Computed values

Crystal & Case & Method & Remark & Result \\
\hline
Mo₂GaC (0001)/Zn₂SnO₄ (101) [spinel (111)] stack & - & r²SCAN+rVV10 & this method failed a lab check: work of separation & ideal work of separation 2.75 J/m² \\
rhombohedral MoS₂ (0001)/RbO (013) heterostructure & - & r²SCAN+rVV10 with HSE06 band edges & - & hole barrier from the film into the substrate -0.32 eV; electron barrier from the substrate into the film -2.41 eV \\
film of NbGe₂ on AlN (0001̄) & - & r²SCAN with HSE06 band edges & this method failed its lab check & n-type SBH 2.57 eV; p-type SBH 3.04 eV \\
Tl (0001)/Li₂CO₃ (001) stack & - & r²SCAN+rVV10 & - & metal–substrate distance 2.92 Å \\
Ge in the Al matrix (T = 850 K) & - & r²SCAN & - & free energy of solute segregation to grain boundaries -0.375 eV; minimum segregation energy -0.427 eV; excess volume per solute atom 1.991 Å^3 \\
Sb in place of Ge at the interface of NiGe(101) on Ge(111) & 1.79×10¹⁴ per cm² & r²SCAN & the reference site may not be converged; an idealized interface; this method failed its lab check & dopant segregation energy (interface minus Ge bulk) -1.25 eV; impurity segregation energy (interface minus bulk NiGe) -0.56 eV; partition energy in NiGe relative to Ge -0.69 eV \\
film of PdSi on Si (110), with segregated As & - & r²SCAN with HSE06 band edges & this method failed its lab check & n-type SBH 0.48 eV; p-type SBH 0.64 eV \\
P63/mmc Mg(10-10) on I-42d CuBS2(101) & - & r²SCAN+rVV10 & this method failed a lab check: work of separation & ideal work of separation 1.34 J/m² \\